Computed values

one Re adatom on unsupported graphene with a double vacancy whose 4 dangling bonds are each capped by one H, as adsorbed, periodic sheet model with 74 atoms / r²SCAN+rVV10 / work function on the adatom side of the sheet 4.26 eV
amorphous oxide with a metal composition of In:Ga:Zn = 1:3:2, O atom (bonded to 3 Ga; 3.81 Å from the defect) at an O vacancy holding one H (charge -1; as H on metal; the missing O was bonded to 2 In, 1 Ga and 1 Zn; nearest metals In at 2.0 Å, In at 2.2 Å, Ga at 2.2 Å, Zn at 2.3 Å and Ga at 3.5 Å) / r²SCAN (remark: such values missed their lab check; a learned potential made the glass; metals trap two of the electrons, and in HSE06 such forms are almost never as stable as charge +1) / nuclear quadrupole coupling constant C_Q of ¹⁷O 5.51 MHz / EFG asymmetry parameter η 0.22
Cu adatom on bare InAs(110) / transition-state theory on PBEsol with r²SCAN+rVV10's prefactor (remark: the same calculation in r2SCAN+rVV10 missed its lab check on barriers; the adatom is metastable, as it's lower once it enters or rearranges the surface) / hop frequency per pathway in the second easiest direction at 25 °C 3.6e-05 s⁻¹ / hop frequency per pathway in the second easiest direction at 100 °C 0.082 s⁻¹ / hop frequency per pathway in the second easiest direction at 250 °C 550 s⁻¹ / hop frequency per pathway in the second easiest direction at 400 °C 72000 s⁻¹
free-standing (112) slab of tetragonal (P42/nmc) ZrO2 with 3 cation layers, indices defined for lattice constants 3.6, 3.6, 5.2 Å, nothing adsorbed, not allowed to lower its symmetry / r²SCAN+rVV10 (remark: not checked against measurements; keeps its phase only while its symmetry is held) / surface stress f along the 5.08 Å cell axis (f > 0 for tension) -3.01 N/m / surface stress σs perpendicular to the 5.08 Å cell vector (negative if compressive) 4.26 N/m / absolute in-plane shear surface stress parallel to the 5.08 Å cell edge 0.02 N/m
post-reaction complex of the ligand exchange IrCl(CO)3 + Zn(C2H5)2 → Ir(C2H5)(CO)3 + Zn(C2H5)Cl in the gas phase, multiplicity = 1 / ωB97X-D3(BJ) / r_Ir–Cl (bond cleaved in the reaction) 3.63 Å / Mayer bond order (MBO) of the Ir–Cl bond cleaved during the reaction 0.00 / r_Zn–C (bond cleaved in the reaction) 3.38 Å / Mayer bond order (MBO) of the Zn–C bond cleaved during the reaction 0.03 / d(Ir–C) for the bond formed by the reaction 2.15 Å / Ir–C Mayer BO (bond made in the reaction) 0.79
gas-phase dissociative ionization e⁻ + SiHMe2 → SiHMe⁺ + CH3 + 2 e⁻ / PBE0-D3(BJ)//ωB97X-D3(BJ) (remark: not checked against measurements) / thermodynamic threshold energy at 0 K 11.05 eV
HfZrO4 (Pc), oxygen divacancy (V(O)–V(O)), polar orthorhombic phase, Hf and Zr in alternate (001) planes, charge -1, spin 1/2, on the O site with 2 Hf and 2 Zr at a mean 2.19 Å and the O site with 2 Hf and 2 Zr at a mean 2.19 Å, about C1 symmetry, nucleus: O with 2 Hf at 2.04 to 2.13 Å and 1 Zr at 2.16 Å, 3.22 Å from the atom with the most spin / r²SCAN on HSE06 geometries (remark: this charge is never the stable one) / ¹⁷O quadrupole coupling constant 1.20 MHz / spin-up minus spin-down electron count in the atom's Voronoi cell 0.027 electrons
the sublimation Ga2(tBu-dad)2H2(s) → Ga2(tBu-dad)2H2(g), molecular crystal, space group P21/c, 2 formula units per primitive cell, an ordered model of a disordered crystal / r²SCAN+rVV10//rev-vdW-DF2 (remark: the same calculation in rev-vdW-DF2 missed its lab check on differences between like compounds) / E_sub (no ZPE or thermal corrections) 138.1 kJ/mol / sublimation enthalpy at 298 K from the static energy with a −2RT correction 133.1 kJ/mol